When EtCOOH adsorbed on bare W(110) (coverage 0.88 per nm², intact) is calculated with vdW-DF2, the d_min(C_ads-W_surf) is 2.27 Å.